{"compound": "intermetallic SrAl₃", "space_group": "No. 194", "system": "(101̄0) surface plane", "method": "r²SCAN", "workfunction [eV]": 3.03}